Calculated properties

crystal, system, method, remark, result
"reconstructed, unterminated β-Si3N4(0001) slab", "one impact of a neutral 35 eV Ar atom, impacting along the normal, with in-plane distances of 1.78 Å from N (0.8 Å below the surface top) and 0.46 Å from Si (1.9 Å below the surface top), at 0 K", r²SCAN molecular dynamics, "one trajectory, not a mean", "Ar projectile depth at deepest penetration (from the topmost host atom, positive downward) 0.91 Å; nearest approach of the impinging particle to any nitrogen atom 1.89 Å; nearest approach of the impinging particle to any silicon atom 1.49 Å; maximum E_recoil over all Si atoms of the slab 8.45 eV; maximum E_recoil over all N atoms of the slab 5.69 eV"
pristine molybdenum (110) surface, "one impact of a neutral 50 eV Ar atom, polar angle of incidence 75°, impact parameters of 1.83 Å and 1.43 Å with respect to two first-layer Mo atoms, surface temperature 0 K", r²SCAN molecular dynamics, "one trajectory, not a mean", "Ar projectile depth at deepest penetration (from the topmost host atom, positive downward) -1.73 Å; nearest approach of the impinging particle to any molybdenum atom 1.98 Å; maximum E_recoil over all Mo atoms of the slab 0.58 eV"
pristine monoclinic HfO2(-111), "one impact of a neutral 25 eV Ar atom, off-normal angle 30°, line of incidence missing Hf at 1.2 Å below the top by 0.55 Å and O at 0.6 Å below the top by 1.68 Å, substrate at 0 K", r²SCAN molecular dynamics, "one trajectory, not a mean", "Ar projectile depth at deepest penetration (from the topmost host atom, positive downward) -0.23 Å; nearest approach of the impinging particle to any hafnium atom 1.60 Å; nearest approach of the impinging particle to any oxygen atom 2.03 Å; maximum E_recoil over all O atoms of the slab 0.83 eV; maximum E_recoil over all Hf atoms of the slab 8.99 eV"
"α-cristobalite SiO2(101) with 4.9 single silanols per nm², after adding 2.5 HF per nm²", "one impact of a neutral 50 eV Ar atom, impacting along the normal, with in-plane distances of 1.30 Å from O (1.1 Å below the surface top) and 0.26 Å from Si (2.1 Å below the surface top), at 0 K", r²SCAN molecular dynamics, "one trajectory, not a mean", "Ar projectile depth at deepest penetration (from the topmost host atom, positive downward) 1.08 Å; nearest approach of the impinging particle to any fluorine atom 3.03 Å; nearest approach of the impinging particle to any hydrogen atom 2.21 Å; nearest approach of the impinging particle to any oxygen atom 1.67 Å; nearest approach of the impinging particle to any silicon atom 1.42 Å; maximum E_recoil over all Si atoms of the slab 10.92 eV"
self-supported h-BN sheet one atomic layer thick, "one impact of a neutral 15 eV Ar atom, incident along the normal, aimed at a point 0.1 Å from the highest B atom, on a line that passes 0.10 Å from B at the top and 1.38 Å from N at the top, slab at 0 K", RPBE molecular dynamics, "not checked against measurements; one trajectory, not a mean", "Ar projectile depth at deepest penetration (from the topmost host atom, positive downward) -1.13 Å; greatest recoil energy of any of the slab's atoms 2.03 eV"